We ran r²SCAN on a Ga atom (neighbours O at 1.82, 1.84, 1.86 and 1.87 Å; nearest metal Zn at 2.98 Å; 1.94 Å from the defect) at an O vacancy (charge +2; the missing O was bonded to 1 In and 2 Ga; nearest metals Ga at 1.9 Å, Ga at 2.2 Å, In at 2.3 Å, Zn at 2.8 Å and Zn at 2.9 Å) in glassy InGaZnO$_4$ (remark: such values missed their lab check; a learned potential made the glass; the sign means little, as η is near 1) and found that its ⁷¹Ga C_Q is 10.5 MHz and its quadrupole asymmetry parameter η is 0.94.